When an In atom (bonded to 5 O and 1 H; to 6 O without the defect; 1.95 Å from the defect) at an O vacancy holding two H (charge 0; as two H on metals; the missing O was bonded to 3 In; nearest metals In at 1.9 Å, In at 2.3 Å, In at 2.4 Å, Zn at 3.2 Å and Zn at 3.3 Å) in amorphous ternary oxide containing indium and zinc in a mole ratio of 1 to 1 is calculated with LAK on r2SCAN geometries (remark: such values missed their lab check, which had only other elements; a learned potential made the glass; includes a lasting rearrangement of the glass), the quadrupole coupling C_Q of ¹¹⁵In is 96 MHz. We ran r²SCAN on the Si-H pair (Si(Al)–Hᵢ) in zinc-blende aluminium arsenide (defect charge 0, point group C3v) and found that its bond length H-Si (at the defect, 64-site cell, one k-point) is 1.538 Å and its net spin moment is 0 μB. We ran optB88-vdW//rev-vdW-DF2 on the reaction ScCp2Cl* → Sc(cyclo[CCHCHCHCH])CpCl* + H* on Sc/Si-terminated ScSi(010) (axes c < a < b) (remark: the same calculation in rev-vdW-DF2 missed its lab check) and found that its activation barrier from the adsorbed reactant is 0.66 eV and its energy of the transition state relative to the gas-phase reactant is -1.92 eV. When gaseous Hf(NMe2)3(OMe) (name: tris(dimethylamido)(methoxo)hafnium) is calculated with binary-encounter-Bethe (BEB) theory on Hartree-Fock orbitals with an ωB97M-V threshold (remark: not checked against measurements), the electron-impact ionization rate coefficient (Maxwellian electrons, kT = 2 eV) is 1.3e-15 m³/s and the electron-impact ionization rate coefficient (Maxwellian electrons, kT = 3 eV) is 8e-15 m³/s. We ran harmonic transition-state theory on optB88-vdW//rev-vdW-DF2 on the reaction CoCp(CO)2* → Co(cyclo[CCHCHCHCH])(CO)2* + H* on Si-terminated CoSi2(111) precovered with 6.1 I per nm² (lateral cell area: 1.49 nm²) (remark: the same calculation in rev-vdW-DF2 missed its lab check on clean surfaces' barriers; the layer rearranges into a higher form than its reference, and a lower one may exist; the search may have missed a lower arrangement of the layer; may be too fast, as any rise to the separated fragments isn't counted) and found that its log10 of the forward rate constant in s⁻¹ (200 °C) is -10.4, its log10 of the forward rate constant in s⁻¹ (300 °C) is -6.5, its log10 of the forward rate constant in s⁻¹ (400 °C) is -3.8 and its log10 of the reaction probability per collision from the gas (300 °C, if the layer doesn't block it) is -17.9. We ran PBEsol on rescaled r2SCAN geometries on an additional O atom in a-W₂N (single cell, highest saddle point on the lowest-barrier percolation path, W neighbors at 1.96, 2.03 and 2.05 Å, no ZPE correction) (remark: not checked against measurements; a cell of the glass isn't fully settled; the settled glass's own saddles weren't calculated, which makes the barrier unsure; a most stable site has a host atom moved to another place, and a lower one may have been missed; one hop may have a higher saddle; for H in metallic glasses such barriers are mostly above the measured ones; a learned potential made the glass) and found that its activation energy of diffusion is 2.07 eV. When an N atom (bonded to 3 Ga at 1.85 to 1.86 Å; 0.0 Å from the defect's centre; 1.1 Å into the GaN from the interface at the N face (000-1) of GaN) at an N dangling bond (backed by three Ga) (charge -1; 1.1 Å into the GaN from the interface at the N face (000-1) of GaN) in a stack of Al2SiO5 on GaN(0001) is calculated with r2SCAN ΔSCF on HSE06 geometries (remark: atoms' shifts narrowly missed their lab check; one small model of the interface), the core-level N 1s binding-energy shift (relative to the same atom without the defect) is -2.60 eV. When the formation of [Zr(C₄H₄O₆)(OH)(H₂O)₄]⁺(aq) from [Zr(C₄H₄O₆)(H₂O)₆]²⁺(aq) with release of H⁺ and H₂O into solution (ligand, in any protonation state: L-tartrate) is calculated with LC-ωPBE-D3(BJ)/SMD//B3LYP-D4 with no outer waters and a literature proton hydration energy (remark: the same calculation in ωB97M-V/SMD missed its lab check; the method's mean absolute error on like measurements is 4.1 log units), the pKa at 25 °C is -0.1. We ran r2SCAN+rVV10 on Y-V co-doped m-HfO₂ (P21/c), 9.38 cat% Y and 9.38 cat% V (zero pressure, one Hf₂₆Y₃V₃O₆₄ SQS) and found that its monoclinic angle is 98.4 degrees and its volume per cation site is 34.55 Å³. When an In atom (bonded to 5 O; 3.58 Å from the defect) at interstitial H (charge -1; as a hydroxyl; nearest metals Ga at 2.5 Å, Ga at 2.5 Å, In at 2.6 Å, In at 2.7 Å and In at 2.8 Å) in amorphous In-Ga-Zn oxide (In:Ga:Zn = 4:1:1) is calculated with r²SCAN (remark: such values missed their lab check, which had only other elements; a learned potential made the glass; the structure isn't a minimum in HSE06; metals trap two of the electrons, and in HSE06 such forms are almost never as stable as charge +1; the sign means little, as η is near 1), the quadrupole coupling C_Q of ¹¹⁵In is -275 MHz and the field-gradient asymmetry η is 0.96. When (CH₃)₂NNH₂* dissociation into N(CH₃)₂* and NH₂* on Mo(110) with 3.6 preadsorbed PF₃ per nm² (lateral cell area: 1.12 nm²) is calculated with r2SCAN+rVV10//rev-vdW-DF2 (remark: the same calculation in rev-vdW-DF2 missed its lab check on clean surfaces' barriers; any barrier to entering the layer is left out), the energy of the transition state relative to the gas-phase reactant is -1.83 eV. We ran PBE0-D3(BJ)//ωB97X-D3(BJ) on electron-impact dissociative ionization of gaseous TeH(hmds) to neutral TeH and a rearranged hmds⁺ cation, with 2 electrons leaving (hmds: bis(trimethylsilyl)amido) (remark: not checked against measurements) and found that its thermochemical threshold energy at 0 K is 7.88 eV. We ran r2SCAN+rVV10 on the reaction O(surface) + H2S(g) → S(surface) + H2O(g) on initially bare MgO(100) after substitution of 8.5 O/nm² by S (A = 1.41 nm² per surface cell) (remark: not checked against measurements; a rebuilt layer, which a real surface needn't reach) and found that its mean reaction energy (from zero up to this coverage) is 0.83 eV and its mean reaction energy (from 5.7 per nm² up to this coverage) is 1.03 eV. We ran binary-encounter-Bethe (BEB) theory on G0W0 levels//ωB97X-D3(BJ) on gaseous AlH(OiPr) (name: hydrido(isopropoxo)aluminium) (remark: not checked against measurements) and found that its electron energy at the peak of the ionization cross section is 70 eV. When the reaction P=O + H2 → P(H)-OH of one molecule with one P=O bond in borophosphosilicate glass (BPSG) with 3 B and 2 P atoms per 14 Si atoms (Si₂₈B₆P₄O₇₅ cell) (at one 1.46 Å bond picked for a low transition state, with the attacked P bonded to O at 1.46, O at 1.56, O at 1.57 and O at 1.58 Å, and the double bond's O to 1 P) is calculated with r2SCAN on r2SCAN+rVV10 geometries (remark: the same calculation in r2SCAN+rVV10 missed its lab check on reaction energies; the glass is a bond-switching model), the reaction energy (from the free gas and the empty glass, negative if favourable) is 0.47 eV. When H2 adsorbed on Ir(111) precovered with 7.8 Cl per nm² (1.03 nm² cell) is calculated with RPBE//rev-vdW-DF2 (remark: the search may have missed a lower arrangement of the layer; a rough estimate, and no saddle), the energy to press the molecule through the layer, relative to the gas is 0.48 eV. We ran RPBE//r2SCAN+rVV10 on the reaction In* + 3 F* + 2 Si(CH3)3(OCH3)(g) → In vacancy + InF(OCH3)2(g) + 2 SiF(CH3)3(g) at a top In atom (originally bonded to 3 O and 3 F) on bixbyite-structure In₂O₃(111) fluorinated to 3.4 F per nm² (A = 1.78 nm² per surface cell) (remark: r2SCAN+rVV10 missed its lab check on which materials etch) and found that its overall reaction energy per atom removed is 3.34 eV. We ran GGA-PBEsol on the band of the bend of CH bonded to two C (the 3rd highest in wavenumber of 9 such; 2 modes per cell) at the reacting site after the step O-H* + SiPh(OMe)3 → O-SiPh(OMe)2* + MeOH on hydroxylated α-Al₂O₃(0001) slab bearing 15.3 bridging OH per square nanometer of surface (A_cell = 1.4 nm²) (remark: not checked against measurements; the product may have lower forms; rough, from few k-points) and found that its infrared intensity (per cell, summed over both in-plane directions) is 30 km/mol. When Tc on Ga's site in zinc-blende GaAs (F-43m) (net spin 1 μB at charge +1 and 0 μB at charge 0) is calculated with DD-r2SCAN (remark: such values missed their lab check), the vertical emission energy if radiative (electron capture at charge +1) is 1.08 eV, the vertical photoionization energy (electron release from charge 0) is 1.22 eV, the vertical emission energy if radiative (hole capture at charge 0) is 0.12 eV and the vertical photoionization energy (hole release from charge +1) is 0.26 eV. When the band of the antisymmetric deformation of CH3 bonded to N (the lower in wavenumber of 2 such; 2 modes per cell) at the reacting site before the step NMe2* + H* → HNMe2 (earlier: HNMe2 dissociates at a bond to H) on clean Ru(0001) surface (A_cell = 1.0 nm²) is calculated with GGA-PBEsol (remark: not checked against measurements), the infrared intensity (per cell, field normal to the surface) is 0.0 km/mol. We ran DFT-LDA on zinc blende Zn₀.₆₇Mg₀.₃₃O with S on 2.08% of the anion sites (zero pressure, one Zn₃₂Mg₁₆O₄₇S SQS) (remark: not checked against measurements) and found that its lattice constant a is 4.513 Å. We ran HSE06 on r2SCAN geometries on an O atom (bonded to 1 In, 1 Ga and 2 Zn; 3.09 Å from the defect) at an O vacancy holding one H (charge +1; as H on metal; the missing O was bonded to 2 In and 2 Zn; nearest metals Zn at 1.7 Å, In at 2.2 Å, In at 2.5 Å, Zn at 2.7 Å and Ga at 3.2 Å) in amorphous In-Ga-Zn oxide (In:Ga:Zn = 1:1:2) (remark: such values missed their lab check; a learned potential made the glass) and found that its quadrupole coupling C_Q of ¹⁷O is -2.35 MHz. When the recoil ejection of Ti from the surface of surface obtained by adding 8.4 O atoms per nm² to the bare (100) face of TiN (Ti pushed directly away from the surface along its normal, 1 Ti-N and 4 Ti-O bonds holding it, 0.25 Å beneath the uppermost atom, 0.71 nm² cell at 0 K) is calculated with r2SCAN molecular dynamics (remark: not checked against measurements; the free atom's calculated spin isn't the real one's), the outward kinetic energy left to the Ti once it has escaped (estimated after a recoil of 19.31 eV) is 0.20 eV and the outward kinetic energy left to the Ti once it has escaped (estimated after a recoil of 25.94 eV) is 7.33 eV. We ran RPBE on the Pd monomer at an A step (square microfacet) on Zn(0001) (remark: the same calculation in r2SCAN+rVV10 missed its lab check on metal adatoms; the adatom is metastable, as it's lower once it enters or rearranges the surface) and found that its adsorption energy at the step's foot, from the free atom (negative if bound) is -3.465 eV.